Within HSE06 hybrid DFT, Cd3Zn2S5 (space group I-4m2) (remark: doubtful: it includes the strain energy of another functional's geometry) is found to have a formation energy of -0.81 eV per atom.
Within PET-MAD-S 1.6 (machine-learned potential), YAgSSe (space group P21) is found to have a volume of 23.2 Å³ per atom.